Computed values

r2SCAN gives Gd4GaTe3 [P2/c] a mass density of 7.55 g cm⁻³, a formation energy with respect to competing phases of 4 meV/atom, an atomization energy per atom of 4.60 eV per atom and a total density of states (TDOS) at E_F of 0.34 per eV per atom. r2SCAN0 gives Mg15 O32 Sc1 Si7 Tl1 [Cm] a mass density of 4.08 g cm⁻³ and a formation energy with respect to competing phases of 70 meV/atom. r2SCAN+rVV10 gives In1 Mg2 N1 [P63/mmc] a mass density of 4.38 g cm⁻³, a formation energy with respect to competing phases of 53 meV/atom, an atomization energy per atom of 3.35 eV per atom and a total density of states (TDOS) at E_F of 0.26 per eV per atom. r2SCAN predicts that Ag2 Cu1 Ta1 Te4 [P-42m] has a mass density of 6.51 g cm⁻³, a formation energy with respect to competing phases of -6 meV/atom and an atomization energy per atom of 3.62 eV per atom. r2SCAN predicts that Cd1 Ru3 [P-3m1] has a mass density of 11.56 g cm⁻³, an atomization energy per atom of 4.87 eV per atom and a total density of states (TDOS) at E_F of 0.714 per eV per atom. r2SCAN predicts that Ca5V3O13 [P-6] has a mass density of 3.16 g cm⁻³, a formation energy with respect to competing phases of -4 meV/atom and an atomization energy per atom of 5.95 eV per atom. r2SCAN gives Ba3 Be2 O8 Sr3 [P1] a mass density of 5.29 g cm⁻³, a formation energy with respect to competing phases of 27 meV/atom and an atomization energy per atom of 5.50 eV per atom. r2SCAN predicts that In12Ga11Si2P23 [Pm] has a mass density of 4.40 g cm⁻³, a formation energy with respect to competing phases of 56 meV/atom and an atomization energy per atom of 3.44 eV per atom. r2SCAN+U gives vanadium(IV) oxide (VO2) [C2/c] a mass density of 3.85 g cm⁻³ and a formation energy with respect to competing phases of 22 meV/atom. As measured, VO2 (P21/c) has a density of 4.65 g/cm³. r2SCAN gives burnt lime (CaO) [P63/mmc] a mass density of 3.36 g cm⁻³, a formation energy with respect to competing phases of 85 meV/atom and an atomization energy per atom of 5.60 eV per atom. Experimentally, CaO (Fm-3m) has a cohesive energy of 1062.1 kJ/mol (atomization enthalpy from thermochemical formation enthalpies). Experimentally, CaO (cubic, Fm-3m) has a density of 3.4 g/cm³ (293 K). r2SCAN predicts that YO(OH) [P21/m] has a mass density of 4.58 g cm⁻³, a formation energy with respect to competing phases of -25 meV/atom and an atomization energy per atom of 5.90 eV per atom. r2SCAN gives Ge2 Ru3 Ti1 [P-3m1] a mass density of 10.01 g cm⁻³, an atomization energy per atom of 5.79 eV per atom and a total density of states (TDOS) at E_F of 0.078 per eV per atom. r2SCAN predicts that keithconnite (Pd20Te7) has a mass density of 10.80 g cm⁻³, a formation energy with respect to competing phases of 0 meV/atom, an atomization energy per atom of 3.91 eV per atom and a total density of states (TDOS) at E_F of 0.47 per eV per atom. r2SCAN gives O6 Pt1 Sb1 Y1 [P-31c] a mass density of 7.26 g cm⁻³, a formation energy with respect to competing phases of -6 meV/atom and an atomization energy per atom of 5.23 eV per atom. r2SCAN gives Ge1 Li2 S4 Zn1 [Pmn21] a mass density of 2.92 g cm⁻³, a formation energy with respect to competing phases of 9 meV/atom and an atomization energy per atom of 3.57 eV per atom. In the lab, Ge1 Li2 S4 Zn1 (α, orthorhombic) shows a density of 2.922 g/cm³ (X-ray density). r2SCAN gives Cu13 S5 Se2 [P21] a mass density of 6.00 g cm⁻³, a formation energy with respect to competing phases of 24 meV/atom, an atomization energy per atom of 3.71 eV per atom and a total density of states (TDOS) at E_F of 0.26 per eV per atom.